Q: What does HSE06 give for the La-vacancy pair (La(Hf)–Va(O)) in ZrHfO4 [Pc] (polar orthorhombic phase, Hf and Zr in alternate (001) planes, charge +2, spin 1/2, on the O site with 2 Hf and 1 Zr at a mean 2.11 Å, about C1 symmetry, nucleus: Hf with 7 O at 2.09 to 2.20 Å, 2.14 Å from the atom with the most spin) (remark: the defect's images may have set the spin's place; the isotropic part lacks core polarization)?
A: The ¹⁷⁷Hf Fermi contact hyperfine interaction is -17.4 MHz and the ¹⁷⁷Hf anisotropic hyperfine parameter b (A∥ = a + 2b) is -0.61 MHz.

Task: estimate the PBEsol on HSE06 geometries result for the Sr-W pair (Sr(Hf)–W(Hf)) in baddeleyite-type HfO2 (charge -1, spin 1/2, about C1 symmetry, nucleus: Hf with 7 O at 2.03 to 2.24 Å, 3.55 Å from the atom with the most spin) (remark: hardly checked against measurements for such a metal; the isotropic part lacks core polarization).
Answer: ¹⁷⁷Hf Fermi contact hyperfine interaction 6.35 MHz and ¹⁷⁷Hf anisotropic hyperfine parameter b (A∥ = a + 2b) 0.43 MHz

Q: What does HSE06 give for La on Hf's site in HfSiO4 [I41/amd] (charge 0, spin 1/2, about C1 symmetry, nucleus: Hf with 8 O at 2.03 to 2.30 Å, 2.09 Å from the atom with the most spin) (remark: the defect's images may have set the spin's place; the isotropic part lacks core polarization)?
A: The ¹⁷⁷Hf Fermi contact hyperfine interaction is -17.7 MHz and the ¹⁷⁷Hf anisotropic hyperfine parameter b (A∥ = a + 2b) is -0.59 MHz.